DFT (PBEsol) gives monoclinic Rb4TiVF10 [C2/m] an average distance d_avg from Ti to the 6 nearest atoms of 1.940 Å and an average distance d_avg from V to the 6 nearest atoms of 1.979 Å.
hybrid DFT (HSE06) predicts that the (100) surface of tetragonal HfTiNiSi2 [I-4m2] (slab thickness = 7.6 Å) has a calculated electronic band gap of 0.00 eV.
SCAN+rVV10 gives the (11-20) surface of rhombohedral V6Mo [R-3] (slab thickness = 11.1 Å) an electron work function of 4.25 eV.
DFT (PBEsol) predicts that monoclinic SrCuMnSe3 [P21/m] has a volume per atom of 21.2 Å3/atom.
HSE12s gives a neutral F self-interstitial in trigonal CsLiHgF6 [P312] (supercell size: 27 atoms) (remark: doubtful: the cells may differ in a second way, such as a distortion that only some of them made, so their differences needn't come from the stated change) a density of states within about 0.4 eV of the Fermi energy of 0.292 states/eV per atom.
DFT (r2SCAN) predicts that tetragonal ScZr4In5 [P4/mmm] has a volume per atom of 22.0 Å3/atom.
DFT (r2SCAN) predicts that tetragonal BaCoAuP [P4/nmm] has a density of states within about 0.2 eV of the Fermi energy of 0.551 states/eV per atom, an electron spin polarization in an energy window around EF of 19.06 % and a largest on-site spin moment of 0.545 μB.
hybrid DFT (HSE06) predicts that the (100) surface of orthorhombic BaGa2Al4 [Cmmm] (slab thickness = 9.0 Å) (remark: doubtful: it includes the strain energy of another functional's geometry) has an E_surf of 0.72 J/m2.
HSEsol gives the (10-10) surface of rhombohedral ScZr3Ru4 [R-3m] (slab thickness = 6.6 Å) a density of states within about 0.2 eV of the Fermi energy of 0.563 states/eV per atom.
DFT (PBEsol) gives trigonal Y3PSe2 [P-3m1] a formation energy from the elements of -1.87 eV per atom.
optPBE-vdW gives the (010) surface of orthorhombic KAuSe [Cmcm] (slab thickness = 4.1 Å) a calculated electronic band gap of 1.57 eV.
hybrid DFT (HSE06) predicts that the (001) surface of orthorhombic Ni2B [Pnma] (slab thickness = 12.5 Å) has an electron work function of 4.91 eV.
DFT (r2SCAN) gives the (100) surface of tetragonal Sc2PdSi2 [P4/mbm] (slab thickness = 12.6 Å) an E_surf of 1.67 J/m2.
r2SCAN+SOC predicts that the (100) surface of tetragonal Ti2RhSi2 [P4/mbm] (slab thickness = 6.1 Å) has a density of states within about 0.2 eV of the Fermi energy of 0.752 states/eV per atom.
DFT (PBEsol) predicts that MnCo [P-3m1] has a length of lattice vector a of 2.440 Å, a cell parameter along the c axis of 7.806 Å, a ρ of 9.393 g/cm3, a mean NN distance of 2.387 Å and a shortest interatomic distance d_min of 2.387 Å.
SCAN0 predicts that monoclinic AgS2 [Cc] has a calculated widest gap in the density of states around EF of 3.507 eV and a calculated E_LUMO − E_HOMO of 3.507 eV.
hybrid DFT (HSE06) gives a neutral Pt monovacancy in orthorhombic Mn2FePt2Ni7 [Cmmm] (supercell size: 24 atoms) (remark: doubtful: the cells may be in different spin or electronic states, so their differences needn't come from the stated change) a density of states within about 0.4 eV of the Fermi energy of 0.282 states/eV per atom, an electron spin polarization in an energy window around EF of -21.58 % and a net spin magnetisation per cell of 35.28 μB.
DFT (r2SCAN) gives trigonal ZrCo2P2 [P-3m1] a length of lattice vector a of 3.644 Å, a cell parameter along the c axis of 6.049 Å, a ρ of 6.471 g/cm3, a mean NN distance of 2.274 Å and a shortest interatomic distance d_min of 2.172 Å.
DFT (r2SCAN) gives a neutral Ru vacancy (8-fold site) in TiTaRu2 [Cmmm] (24-atom cell) a density of states within about 0.4 eV of the Fermi energy of 0.637 states/eV per atom.
DFT (PBEsol) predicts that In incorporated on the Mg sublattice in tetragonal MgLa2Ir3Ge4 [P-4m2] (1 out of 4) has a substitutional energy of 0.41 eV.
DFT (r2SCAN) predicts that trigonal Ni2AgIn [P-3m1] has a formation energy from the elements of 0.08 eV per atom.
DFT (r2SCAN) gives tetragonal CdSnBi2 [I-42d] a volume per atom of 38.3 Å3/atom.
MVS gives the (100) surface of tetragonal Nb2MoGa2 [P4/mbm] (slab thickness = 13.5 Å) a density of states within about 0.2 eV of the Fermi energy of 0.567 states/eV per atom.
DFT-LDA gives the (001) surface of monoclinic Ti6CN3 [P21/m] (slab thickness = 8.3 Å) a density of states within about 0.2 eV of the Fermi energy of 0.635 states/eV per atom.